formula  space group  system  method  remark  result
an isolated pair of neutral Ca and Ba atoms  -  lowest electronic state found, classical scattering by the repulsive part of the potential, by centre-of-mass energy  scalar-relativistic r²SCAN  not checked against measurements; the basis may hold a barely bound electron too tightly  σMT(E = 1000 eV) 1.48 Å²; σMT(E = 3000 eV) 0.740 Å²
first intermediate in the aqueous cleavage of the Si-F bond of Si(OH)3-F by water (helped by F⁻)  -  3 further explicit waters, etchant at 1 mol/L, associative path; at this point: adduct  ωB97M-V/SMD//B3LYP-D4  -  Si-F WBO (bond to leaving group) 0.50; q_IAO(central Si) 1.92 e; q_IAO(leaving F) -0.65 e
adsorbed AlClI on Al/Rh-terminated RhAl(110)  -  -  rev-vdW-DF2  a pose with a barely broken bond is lower; some starts fell apart, so it may be short-lived  nearest-neighbour Al_ads–Rh_surf distance 2.34 Å; nearest-neighbour I_ads–Rh_surf distance 2.81 Å; Al–Cl bond distance in the adsorbate 2.11 Å; Al–I bond distance in the adsorbate 2.68 Å
amorphous Si3N4 with 4.3 NH2 and 4.3 NH per 100 Å² of surface  -  reaction RuO4 → RuO4* (in which the surface's Si-N bond parts) at a full inhibitor layer of benzenethiol (bound by PhSH + NH2* → C6H5S* + NH3; 3.4 per nm²), less one molecule per cell,, 1.16 nm² of surface per supercell  HSE06-D3(BJ)//r²SCAN+rVV10  not checked against measurements; its edge-sharing tetrahedra may be unusually reactive; one patch of a glass that a learned potential made; other bonds change too; the slab has a lower form  reaction energy with the products still adsorbed, referenced to the separated reactants -0.20 eV
C  Fd-3m, cubic  defect pair of a single vacancy and a single vacancy (V_C–V_C), charge 0, spin 1, about C2 symmetry, nucleus: C with 4 C at 1.53 to 1.55 Å, 2.43 Å from the atom with the most spin, mean of 6 alike  DD-PBE0 on HSE06 geometries  the ground state is unsure; may be spin-contaminated  ¹³C isotropic hyperfine parameter a_iso 13.3 MHz; b(¹³C) (where A∥ = a + 2b) 2.02 MHz; site spin magnetisation (Voronoi-cell integration) 0.030 electrons
In-Ga-Zn oxide (amorphous, 2:1:1 metal atomic ratio)  -  O atom (bonded to 4 In; 3.87 Å from the defect) at interstitial H (charge -1; as a hydroxyl; nearest metals Ga at 2.4 Å, In at 2.7 Å, In at 2.7 Å, In at 2.8 Å and In at 2.8 Å)  LAK on r²SCAN geometries  such values missed their lab check; a learned potential made the glass; metals trap two of the electrons, and in HSE06 such forms are almost never as stable as charge +1  C_Q(¹⁷O) 2.51 MHz
amorphous SiO2 with 4.1 OH per nm²  -  etch step (*O)2SiF2 + CF2(g) → (*O)SiF2-CF2-*O (CF2 inserting into the Si-O back bond; once the site has reacted with 1 HF), at a site with one Si that starts bonded to F at 1.57, F at 1.58, O at 1.59 and O at 1.61 Å, whose 1.61 Å bond breaks, 1.45 nm² cell  transition-state theory on HSE06-D3(BJ)//r²SCAN+rVV10 with a CCSD(T) cluster correction  r2SCAN+rVV10 missed its lab check on barriers; one patch of a glass that a learned potential made; one site of one small amorphous model; the surface is metastable, as it has a lower form  log10(r/s⁻¹) for barrier crossing per vacant site from the gas at 1 Torr and 25 °C -10.9; log10(r/s⁻¹) for barrier crossing per vacant site from the gas at 1 Torr and 250 °C -5.9; log10(r/s⁻¹) for barrier crossing per vacant site from the gas at 1 Torr and 600 °C -3.0; log10 of the rate constant in s⁻¹ for reaction from the adsorbed state at 25 °C -5.1; log10 of the rate constant in s⁻¹ for reaction from the adsorbed state at 250 °C 2.0; log10 of the rate constant in s⁻¹ for reaction from the adsorbed state at 600 °C 5.7
amorphous Al2O3 with 7.2 OH/nm²  -  HfCl4 adsorbed on a full inhibitor layer of aniline (bound by aniline + OH* → C6H6N* + H2O; 4.5 per nm²), 1.11 nm² of surface per supercell  HSE06-D3(BJ)//r²SCAN+rVV10  not checked against measurements; one patch of a glass that a learned potential made; the slab has a lower form  ΔE_ads for the molecularly adsorbed state (negative = stable) -0.44 eV
Ni  Fm-3m  solute Au on the (111) surface, unreconstructed, with the A step (close-packed, with a square microfacet), on the vicinal (557) surface with terraces 12.0 Å wide, one Au per 7.3 Å of step  r²SCAN+rVV10 on rescaled PBEsol geometries  not checked against measurements  E_terrace − E_step (total energies at the most stable site of each kind, positive if the step is preferred) 0.28 eV; change in step line energy upon Au segregation from the terrace to the step edge -37 meV/Å; dilute-limit Boltzmann estimate of log10(best step site occupancy/best terrace site occupancy) at 25 °C 4.7; dilute-limit Boltzmann estimate of log10(best step site occupancy/best terrace site occupancy) at 200 °C 2.9; dilute-limit Boltzmann estimate of log10(best step site occupancy/best terrace site occupancy) at 400 °C 2.1
gas-phase reaction PdCl2(tmeda) → PdCl(tmeda) + Cl  -  tmeda: tetramethylethylenediamine  ωB97M-V//PBE0-D3(BJ)  not checked against measurements  BDE_298 322.4 kJ/mol; Gibbs free energy of reaction at 298 K and 1 bar 274 kJ/mol; Gibbs free energy of reaction at 500 K and 1 bar 241 kJ/mol; Gibbs free energy of reaction at 700 K and 1 bar 209 kJ/mol
H at an interstitial site in amorphous In-Ga-Zn oxide (In:Ga:Zn = 1:3:6 at. ratio)  -  structure 6, 154 atoms per cell  HSE06 + transition-state theory with r²SCAN prefactors  a learned potential made the glass; the activation energy is too high, to judge by measurements  log10 of the defect diffusivity in cm²/s, charge +1, 100 °C -14.1; log10 of the defect diffusivity in cm²/s, charge +1, 200 °C -11.4; log10 of the defect diffusivity in cm²/s, charge +1, 300 °C -9.7; log10 of the defect diffusivity in cm²/s, charge +1, 400 °C -8.5
perovskite CaTiO3 with 1 Y for Ca and 1 Al for Ti in 8 formula units  -  one quasi-random cell, stress-free, space group P1, pseudocubic axes a ≤ b ≤ c, single domain at 0 K and fixed strain  PBEsol  the same calculation in r2SCAN+rVV10 missed its lab check; the cell is polar, so this may be a frozen ferroelectric's response; r2SCAN+rVV10 overestimates undoped CaTiO3's permittivity  mean static dielectric constant ε0 134; static relative permittivity along the a axis 171; εb(0) 126; static dielectric tensor component εcc 106
gaseous (N,N'-diisopropylacetamidinato)copper dimer ([Cu(iPr-amd)]2)  -  C atom (bonded to 3 H and C; C-C 1.51 Å; one of 2 alike), isolated molecule  HSE06 ΔSCF on r²SCAN+rVV10 geometries  its lab check passed, but lacked some of these elements  carbon 1s ionisation energy referred to the vacuum level and calibrated against one measured line 290.40 eV; C 1s chemical shift referenced to the carbon atom bonded to 4 H in the free CH4 molecule -0.44 eV
the aqueous cleavage of the Si-N bond of Si(OH)3-NHSi(OH)3 (a cluster model of silicon nitride) by HF  -  3 further explicit waters, etchant at 1 mol/L, associative path  LC-ωPBE-D3(BJ)/SMD//B3LYP-D4  this method missed its lab check  Gibbs free energy of the reactant complex relative to the separated reactants at 25 °C 20.7 kJ/mol; G(TS1) − G(separated reactants) for Si–F formation at 25 °C 45.3 kJ/mol; G(adduct intermediate) − G(separated reactants) at 25 °C -12.7 kJ/mol; ΔG_TS2 relative to the free reactants (Si-N breaking, T = 25 °C) -1.8 kJ/mol; ΔG of the product complex vs. separated reactants (25 °C) -36.0 kJ/mol
I in place of one Ir atom 4.4 Å below the Al/Ir-terminated IrAl(110) surface  -  -  RPBE on rescaled rev-vdW-DF2 geometries  the same calculation in rev-vdW-DF2 missed its lab check on pure metals  substitution energy of I for Ir (I referenced to gas-phase HI minus ½ H2, Ir to solid Ir) 7.30 eV
the gas-phase dissociative electron attachment e⁻ + InH2I → InH2⁻ + I  -  -  CCSD(T)//ωB97X-D3(BJ)  not checked against measurements  0 K thermochemical limit for the reaction 1.62 eV
sinoite (Si2ON2)  -  substitutional Pb impurity at the Si site (Pb_Si)  DD-RSH-CAM  a further charge may be stable; the carriers may be the host's own; a charge may not be stable  lowest stable charge state -4 e
alpha-GeSe  Pnma  N on Se's site  DD-RSH-CAM  this method missed its lab check  lowest stable charge state -1 e
pseudomorphic Ir overlayer on Ag(111)  -  1 ML  r²SCAN+rVV10  -  Φ 5.91 eV; closest film–substrate contact to Ag, first film layer 2.82 Å; atoms-in-molecules (AIM) charge per atom of the first layer -0.13 e; unsigned Hirshfeld spin moment per atom in the outermost layer 0.75 μ_B; d-band center of the top layer relative to the Fermi level -1.47 eV
diamond cubic Si  -  defect pair of a single vacancy and substitutional Ge (V_Si–Ge_Si), lowest-energy structure taken separately for each charge  HSE06  the spin is unsure  formation enthalpy change ΔHf of the defect (q = -1, EF = E_VBM) at -1.5% hydrostatic volumetric strain -186 meV; formation enthalpy change ΔHf of the defect (q = -1, EF = E_VBM) at +1.5% hydrostatic volumetric strain 157 meV; strain-induced change in formation energy of the defect in charge state -1 with the Fermi level at the valence band maximum, most favourable orientation, (001) biaxial strain of +2% -116 meV; strain-induced shift in formation energy for the lowest-energy defect orientation, uniaxial stress along [110], -1% strain, q = -1, EF = E_VBM -303 meV; strain-induced shift in formation energy for the lowest-energy defect orientation, uniaxial stress along [110], +1% strain, q = -1, EF = E_VBM -25 meV
Si(NH2)3–NHBH2 + H2O (aqueous Si–N cleavage, SiBN cluster model)  -  model with 3 extra explicit waters, reacting associatively in pure water  ωB97M-V/C-PCM//B3LYP-D4  this method missed its lab check; probably overstates the barrier, as another protonated group would leave first; ωB97M-V's Si-N barriers are far below those from measured etch rates  activation free energy at 25 °C (largest rise from the reactants or any earlier minimum, on or off the pathway) 97.8 kJ/mol; decadic logarithm of the Eyring–Polanyi rate per bond in s⁻¹ at 25 °C in neat water -4.3
W(PF3)(g) dissociating to W(g) and PF3(g)  -  -  CCSD(T)//ωB97X-D3(BJ)  not checked against measurements; includes a large, rough spin-orbit shift; a ground state's spin is unsure  dissociation energy at 0 K 0.86 eV
free-standing HfO2 slab (parent phase: monoclinic P21/c, orientation: (111), cation layers: 5)  -  HF coverage of 1 per 49 Å² on each side  r²SCAN+rVV10  the same calculation in HSE06 missed its lab check; sensitive to the arrangement of H; the k-mesh can miss a band edge  mean bulk-based ionization potential (IP) of the top and bottom surfaces 7.73 eV
reaction RuClBr2(g) + e⁻ → RuClBr⁺(g) + Br⁻(g) + e⁻  -  -  CCSD(T)//ωB97X-D3(BJ)  not checked against measurements  0 K thermochemical limit for the reaction 8.21 eV
electron-induced ion-pair dissociation of gaseous SnF4(C2H4) into C2H4⁺ and SnF4⁻  -  -  B2GP-PLYP-D3(BJ)//ωB97X-D3(BJ)  not checked against measurements  0 K thermochemical limit for the reaction 8.17 eV
cleavage of the Ti(NH2)–NH2 bond in gas-phase Ti(NH2)2  -  -  r²SCAN-D4//ωB97X-D3(BJ)  not checked against measurements  dissociation energy at 0 K 3.96 eV
bare Co(0001)  -  O atom (in MoO2; bonded to Mo) of the adsorbed product of the step MoO2Cl* → MoO2* + Cl* (earlier: MoO2Cl2 dissociates at its bond to Cl), coverage 1.19 per nm²  r²SCAN+rVV10  the product may have lower forms  interatomic distance between bonded O and Mo atoms 1.69 Å; vertical distance above the highest heavy atom of the adsorbate-free surface 3.4 Å
unsupported (001) nanosheet comprising 6 cationic layers of orthorhombic Pca21-HfO2  -  polar axis along c, 1×2 supercell (52 Å²) with 2 OH⁻ adsorbed on the positive surface and 2 H⁺ on the negative surface, 2 Sm substituting for Hf and 1 oxygen vacancy, dopants in the outermost cation layer of the positive polar surface  r²SCAN+rVV10  not checked against measurements; includes a lasting rearrangement of the host; sensitive to the arrangement of H  vacuum-level step change ΔΔE_vac (doped minus undoped, positive minus negative side of the polarisation) -0.31 eV
a-In-Ga-O (cation ratio In:Ga = 1:1)  -  108 O atoms, pristine, quenched model 4  r²SCAN with semicore states  such values missed their lab check; a learned potential made the glass  average magnitude of the ¹⁷O quadrupole coupling constant C_Q over all O atoms 4.43 MHz; ¹⁷O QCC C_Q (mean magnitude over the 75 oxygen atoms coordinated to 3 metal centers) 5.12 MHz; ¹⁷O QCC C_Q (mean magnitude over the 31 oxygen atoms coordinated to 4 metal centers) 2.67 MHz
the reaction Ti(N(CH3)2)2Cl2* + AlH3* → Ti(N(CH3)2)2Cl* + AlH3Cl* on Al-terminated Al3Ti(110)  -  -  optB88-vdW//rev-vdW-DF2  this method puts whole depositions too far uphill  energy of reaction with all species adsorbed separately 0.04 eV
gaseous Si(nBu)F2⁻  -  singlet, anion of: butyldifluorosilicon  ωB97X-D3(BJ)  -  E_ZPE 3.465 eV
Mo(110) with 8.0 F per nm² on its terrace  -  etch step *MoOF2 + *F → MoOF3(g) (the Mo is an adatom, and takes F from the terrace), 1.12 nm² cell  rev-vdW-DF2//r²SCAN+rVV10  not checked against measurements; a structure isn't fully relaxed; the open-shell product is less sure  desorption energy (E_des) of the gas-phase product 3.36 eV; E_des of the product from its lowest-energy adsorbed state found 3.70 eV